Calculated properties

Task: estimate the HSE result for CsYCd2Se4 (P3m1).
Answer: calculated band gap Eg 2.28 eV